VN (vanadium(III) nitride) (I41md) by DFT-r2SCAN -> formation energy -1.33 eV per atom [experiment: VN (Fm-3m): formation enthalpy = -217.2 kJ/mol (298 K)]
BaZnO2 (barium zinc oxide) (Cmcm) by SevenNet-0 (machine-learned potential) -> formation energy -2.04 eV per atom
PdPtGe (P4/nmm) by DFT-PBEsol -> formation energy -0.48 eV per atom
BaPt3As (Cmcm) by DFT-PBEsol -> formation energy -0.63 eV per atom
LaAu3As2 (P-1) by PET-OMAD-S (machine-learned potential) -> formation energy -0.49 eV per atom
HfZrVTe6 (Cm) by HSE06+D3(BJ) (remark: doubtful: it includes the strain energy of another functional's geometry) -> formation energy -0.80 eV per atom
ordered Y2CoNi3Si0.5Ge3.5 (I-42m) by PET-OMat-S (machine-learned potential) -> formation energy -0.68 eV per atom
Ge7C (Pmm2) by r2SCAN+rVV10 (remark: doubtful: it includes the strain energy of another functional's geometry) -> formation energy 0.26 eV per atom
Ba3Mg4Zn2Sb6 (P31m) by PET-OMat-S (machine-learned potential) -> formation energy -0.66 eV per atom
HfZrTaTe6 (Cm) by SCAN+rVV10 (remark: doubtful: it includes the strain energy of another functional's geometry) -> formation energy -0.67 eV per atom
ordered MoSe0.5Te1.5 (C2/m) by DFT (LDA) (remark: doubtful: it includes the strain energy of another functional's geometry) -> formation energy -0.39 eV per atom
MgPtPdGe (F-43m) by DFT-r2SCAN -> formation energy -0.57 eV per atom
HfZrNi2GaSb (Fdd2) by DFT-r2SCAN -> formation energy -0.77 eV per atom
KAu3Sn3 (Pmmn) by r2SCAN+SOC -> formation energy -0.27 eV per atom
ordered In0.5Al0.5P0.5Sb0.5 (R3m) by DFT-PBEsol -> formation energy -0.14 eV per atom
Sr3Sn2O7 (Cmcm) by r2SCAN-L (remark: doubtful: it includes the strain energy of another functional's geometry) -> formation energy -2.51 eV per atom